Simulation summary

## triclinic HgHfV2O8 in P-1
r²SCAN+U results
shear modulus G: 45.9 GPa
Young's modulus of elasticity: 126 GPa

## hexagonal yttrium oxysulfide in P6_3/mmc
r2SCAN results
shear modulus G: 67 GPa
Young's modulus of elasticity: 170 GPa